DFT results

Formula  Symmetry  System  Functional  Ordering energy from a machine-learned potential [meV atom⁻¹]
NiCuAl2Si2  P-4m2  pair: Cu Ni  a learned potential, in random cells that it relaxed and DFT didn't  2
Ba3CdIn2  P-3m1  pair: Cd In  a learned potential, in random cells that it relaxed and DFT didn't  -6
TiTa6W  R3m  pair: Ta Ti  a learned potential, in random cells that it relaxed and DFT didn't  -5
LiZn4N3  P3m1  pair: Li Zn  a learned potential, in random cells that it relaxed and DFT didn't  29
CaRhIr  Imma  pair: Ir Rh  a learned potential, in random cells that it relaxed and DFT didn't  4
NbSiAs  P4/nmm  pair: As Si  a learned potential, in random cells that it relaxed and DFT didn't  191